crystal, symmetry, system, method, isomer shift against InSb (Sb) [mm/s], quadrupole coupling (Sb) [mm/s], field gradient Vzz (Sb) [×10²¹ V/m²], field gradient's asymmetry (Sb)
SbPO4 (antimony phosphate), P21/m, Mössbauer hyperfine parameters of 121Sb, r2SCAN+rVV10, -6.80, 15.24, -34.8, 0.01
IrMgSb, Pnma, Mössbauer hyperfine parameters of 121Sb, DFT-r2SCAN, 2.01, -5.28, 12.0, 0.61
KSb(CO3)2, C2/c, 121Sb Mössbauer spectrum, DFT-r2SCAN, -7.86, 12.95, -29.5, 0.48
Ba5Sb2OS, P4/mmm, Mössbauer hyperfine parameters of 121Sb, r2SCAN+rVV10, 1.31, 0.10, -0.23, 0.00
ZnSc4C2Sb, P-6m2, Mössbauer hyperfine parameters of 121Sb, DFT-r2SCAN, -0.68, 15.12, -34.5, 0.00
BiSbTeO6, P-31c, Mössbauer hyperfine parameters of 121Sb, DFT-r2SCAN, 7.69, -2.03, 4.64, 0.00
K3SbBr6, P21/c, Mössbauer hyperfine parameters of 121Sb, r2SCAN+rVV10, -9.89, -0.73, 1.66, 0.44
FeSbO4 (iron antimonate), Cmmm, Mössbauer hyperfine parameters of 121Sb, DFT-r2SCAN, 7.87, -4.76, 10.9, 0.80
Sr2SbCl, I41/amd, Mössbauer hyperfine parameters of 121Sb, r2SCAN+rVV10, 1.44, 0.97, -2.21, 0.00
La5SbS4, Immm, 121Sb Mössbauer spectrum, r2SCAN+rVV10, 1.02, 1.26, -2.87, 0.19
RbPa2SbS8, Cm, 121Sb Mössbauer spectrum, r2SCAN+rVV10, -4.06, 10.19, -23.2, 0.90
Sr2GaSbO6, I4/m, 121Sb Mössbauer spectrum, DFT-r2SCAN, 8.62, -0.14, 0.32, 0.00
Y5SbAs4, I4/m, 121Sb Mössbauer spectrum, r2SCAN+rVV10, 1.42, 1.25, -2.85, 0.00
Bi2Ca5Sb2, Cmce, Mössbauer hyperfine parameters of 121Sb, r2SCAN+rVV10, 0.69, -19.34, 44.1, 0.07
Pd5Ba2Sb4, Fmmm, Mössbauer hyperfine parameters of 121Sb, r2SCAN+rVV10, 0.86, -4.39, 10.0, 0.90
CsSbTeO6, Imma, Mössbauer hyperfine parameters of 121Sb, DFT-r2SCAN, 8.87, 3.97, -9.07, 0.36
Sn4SbSe3, I4/mmm, Mössbauer hyperfine parameters of 121Sb, r2SCAN+rVV10, -0.85, 5.79, -13.2, 0.00
SbO5P, Fddd, Mössbauer hyperfine parameters of 121Sb, DFT-r2SCAN, 8.77, 10.23, -23.3, 0.47
Zr3CSb, Cmcm, Mössbauer hyperfine parameters of 121Sb, DFT-r2SCAN, 1.99, -2.40, 5.47, 0.46
SnPd2BaSb, P21/m, Mössbauer hyperfine parameters of 121Sb, DFT-r2SCAN, 0.89, -3.07, 7.01, 0.11
NiPtSb, P21/m, 121Sb Mössbauer spectrum, DFT-r2SCAN, 1.88, 2.23, -5.09, 0.54
CdSrBaSbP, Cmc21, Mössbauer hyperfine parameters of 121Sb, r2SCAN+rVV10, 1.04, 9.58, -21.9, 0.64
Cu4Sr2Ge3Sb, P-4m2, Mössbauer hyperfine parameters of 121Sb, DFT-r2SCAN, 0.06, 7.87, -18.0, 0.00
Au2Er5Sb, I4/mcm, Mössbauer hyperfine parameters of 121Sb, DFT-r2SCAN, 1.74, 2.48, -5.65, 0.00
InSn2Sb, I-42d, 121Sb Mössbauer spectrum, r2SCAN+rVV10, -0.20, -0.54, 1.23, 0.00
PdNiLaSbAs, P4/nmm, Mössbauer hyperfine parameters of 121Sb, DFT-r2SCAN, 1.82, -1.32, 3.00, 0.00
PaThSbN2, I4mm, Mössbauer hyperfine parameters of 121Sb, DFT-r2SCAN, 0.91, 1.32, -3.01, 0.00
AgSbF6 (silver hexafluoroantimonate), P42/mcm, Mössbauer hyperfine parameters of 121Sb, DFT-r2SCAN, 9.72, -0.69, 1.58, 0.45
RhSbO4, Imma, Mössbauer hyperfine parameters of 121Sb, DFT-r2SCAN, 4.69, 7.36, -16.8, 0.61
InLi4SbO6, C2, Mössbauer hyperfine parameters of 121Sb, DFT-r2SCAN, 7.76, 0.63, -1.44, 0.84
Mg3AcSb3, R-3, Mössbauer hyperfine parameters of 121Sb, r2SCAN+rVV10, 1.32, 1.76, 4.01, 0.97
Ag3SbSe2S2, C2, 121Sb Mössbauer spectrum, r2SCAN+rVV10, 0.54, 1.12, -2.55, 0.41